Simulation summary

[GGA-PBEsol] RbBiIn2I6 in R3: density = 4.621 g/cm³, mean distance to the nearest neighbour = 3.185 Å, lattice constant a = 8.385 Å, lattice constant c = 22.76 Å, mean distance from the Bi site to its 6 nearest neighbours = 3.086 Å
[r²SCAN] Rb2I2BrCl3 in R3m: density = 3.627 g/cm³, mean distance to the nearest neighbour = 2.844 Å, lattice constant a = 6.222 Å, lattice constant c = 25.03 Å, mean distance from Br to its nearest neighbour = 2.689 Å, mean distance from Cl to its nearest neighbour = 2.568 Å
[r²SCAN] C40 TaSi2: density = 9.108 g/cm³, mean distance to the nearest neighbour = 2.567 Å, lattice constant a = 4.779 Å, lattice constant c = 6.556 Å, mean distance from the Ta site to its 10 nearest neighbours = 2.697 Å; vs expt.: density = 9.14 g/cm³ (given as specific gravity), a = 4.773, c = 6.552 Å (CrSi2 type)
[r²SCAN] TaAu2 in I4/mmm: density = 18.41 g/cm³, mean distance to the nearest neighbour = 2.824 Å, lattice constant a = 3.414 Å, lattice constant c = 8.899 Å, mean distance from the Ta site to its 10 nearest neighbours = 2.864 Å
[r²SCAN] Ca2LaTaSe6 in R-3: density = 5.043 g/cm³, mean distance to the nearest neighbour = 2.696 Å, lattice constant a = 7.382 Å, lattice constant c = 18.29 Å, mean distance from the Ca site to its 6 nearest neighbours = 2.973 Å
[r²SCAN] In6Sb2SeS3 in Amm2: density = 6.133 g/cm³, mean distance to the nearest neighbour = 2.739 Å, lattice constant a = 5.910 Å, lattice constant b = 5.911 Å, lattice constant c = 17.17 Å, mean distance from Se to its 6 nearest neighbours = 2.942 Å
[r²SCAN] CuCNTe in R3m: density = 3.874 g/cm³, mean distance to the nearest neighbour = 1.570 Å, lattice constant a = 4.306 Å, lattice constant c = 17.39 Å
[r²SCAN] Zn2OS in Cm: density = 4.879 g/cm³, mean distance to the nearest neighbour = 2.063 Å, lattice constant a = 11.65 Å, lattice constant b = 3.541 Å, lattice constant c = 6.024 Å, β of the conventional cell = 101.6 °
[GGA-PBEsol] Y6TeS12 in R-3: density = 3.952 g/cm³, mean distance to the nearest neighbour = 2.632 Å, lattice constant a = 11.63 Å, lattice constant c = 11.26 Å, mean distance from the Y site to its 7 nearest neighbours = 2.777 Å
[r²SCAN] Ag2GeSTe2 in P3m1: density = 6.997 g/cm³, mean distance to the nearest neighbour = 2.795 Å, lattice constant a = 3.956 Å, lattice constant c = 10.08 Å, mean distance from the Ag site to its 6 nearest neighbours = 2.870 Å
[r²SCAN] BaP in P-6m2: density = 4.131 g/cm³, mean distance to the nearest neighbour = 2.823 Å, lattice constant a = 5.081 Å, lattice constant c = 6.052 Å, mean distance from the Ba site to its 6 nearest neighbours = 3.315 Å
[r²SCAN] VCr3B2 in Fmm2: density = 6.641 g/cm³, mean distance to the nearest neighbour = 2.180 Å, lattice constant a = 4.292 Å, lattice constant b = 7.320 Å, lattice constant c = 7.276 Å, mean distance from Cr to its 15 nearest neighbours = 2.537 Å